Simulation summary

Task: estimate the r²SCAN result for Na3Hg2 (P42/mnm).
Answer: CIE 1976 lightness 88, a* coordinate in CIELAB color space -6, yellowness (b*) 26 and CIELAB chroma 27

Q: What does r²SCAN give for YPd3Al9 (R32)?
A: The CIE 1976 lightness is 76, the a* coordinate in CIELAB color space is 1, the yellowness (b*) is -4 and the CIELAB chroma is 4.

Task: estimate the r²SCAN result for intermetallic SrIn5 (P6/mmm).
Answer: CIE 1976 lightness 93, a* coordinate in CIELAB color space 0.00, yellowness (b*) 2 and CIELAB chroma 2

Task: estimate the r²SCAN result for intermetallic TiMn (Pm-3m).
Answer: CIE 1976 lightness 73, a* coordinate in CIELAB color space 0.00, yellowness (b*) -3 and CIELAB chroma 3

Task: estimate the r²SCAN result for intermetallic Sc5Ni2Ir (I4/mcm).
Answer: CIE 1976 lightness 75, a* coordinate in CIELAB color space 2, yellowness (b*) 2 and CIELAB chroma 3

Q: What does r2SCAN+rVV10 give for CH5S (Cc)?
A: The CIE 1976 lightness is 66, the a* coordinate in CIELAB color space is -7, the yellowness (b*) is 16 and the CIELAB chroma is 17.

Q: What does r²SCAN give for intermetallic Sc2Hf2Rh3 (R-3m)?
A: The CIE 1976 lightness is 75, the a* coordinate in CIELAB color space is -3, the yellowness (b*) is 13 and the CIELAB chroma is 14.

Q: What does r²SCAN give for the strontium gold phosphide Sr3Au4P2 (C2/m)?
A: The CIE 1976 lightness is 73, the a* coordinate in CIELAB color space is -4, the yellowness (b*) is 2 and the CIELAB chroma is 5.